a shorted capacitor of polar (Pca21) Hf0.5Zr0.5O2 (001) between W(110) electrodes, 8 cation planes thick, ordered alloy, bcc W strained to fit the film, abrupt single-domain model, polarization counted from cubic fluorite, with 1/2 N added for each outermost cation at its top interface, polarized toward the top interface, at the interface that the polarization points toward
functional: r2SCAN+rVV10
remark: not checked against measurements
number of contacts from film N to electrode W, normalized by interface area: 11.4 per nm²
smallest interatomic separation between film-side N and electrode-side W: 2.00 Å
avg. contact length, film N to electrode W: 2.11 Å
number of contacts from film O to electrode W, normalized by interface area: 8.8 per nm²
smallest interatomic separation between film-side O and electrode-side W: 2.06 Å
avg. contact length, film O to electrode W: 2.15 Å